Calculated properties

[DFT-HSE06] Ba₂FePbO₆ (Fm3̄m, No. 225), pressure: 6 GPa (remark: not the ground state): average DOS within approximately ±0.2 eV of the Fermi level = 0.089 states/eV per atom, spin polarization ratio near the Fermi energy = 100 %, maximum local spin moment = 3.621 Bohr magnetons
[DFT-r2SCAN] CrCo₅ (Cmmm, No. 65), using the CrRh₅ cell parameters: average DOS within approximately ±0.2 eV of the Fermi level = 0.949 states/eV per atom, spin polarization ratio near the Fermi energy = -31.87 %, maximum local spin moment = 3.205 Bohr magnetons